Simulation summary

AuPt2Bi2Te4 in No. 164 / r²SCAN+rVV10 / mass density: 10.88 g/cm^3 / signed distance to the hull of all other phases (positive above): 75 meV/atom / cohesion energy: 3.71 eV per atom / DOS at the Fermi level: 0.60 per eV per atom
Rb2Te3 in No. 71 / HSE / computed min. direct gap: 1.30 eV
Sc4Zr9S24 in P-31m / r²SCAN+rVV10 / formation enthalpy: -1.88 eV per atom
Tb2SiO5 in No. 14, (100) slab / r²SCAN (remark: 4f levels left out) / ionization energy: 5.73 eV
Mg3Ca3Te2O12 in No. 1 / r²SCAN+U, scaled to measurement / Mn²⁺ luminescence energy from r2SCAN+U: 2.03 eV
AlInAu2Th in No. 62, (001) slab / r²SCAN (remark: on (001), with the saddle 0.48 eV below the gas) / r2SCAN activation energy for NH3 dissociation from the gas phase: 0.00 eV
Sb3AsS4Br3Cl in No. 1 / HSE / computed energy band gap: 2.40 eV
kyanite (Al2SiO5) / r²SCAN+rVV10 / formation enthalpy: -3.26 eV per atom [measured: formation enthalpy = -2593 kJ/mol, or -3.3587 eV/atom (kyanite, 298 K, optimised to fit calorimetry and reversal experiments, calorimetry plus phase equilibria)]